Crystal, Symmetry, Functional, Result
NiCuCa₄, Pmn2₁, r2SCAN meta-GGA, "electronic density of states near the Fermi level (within about 0.4 eV) 0.707 states/eV per atom; E_mix (ref. Ca₂Ni and Ca₂Cu, both Pnma) -0.507 meV per atom"
Fe2CoGe, F-43m, N12, electronic density of states near the Fermi level (within about 0.4 eV) 0.698 states/eV per atom; spin polarisation near the Fermi level -11.10 %; maximum local spin moment 2.569 Bohr magnetons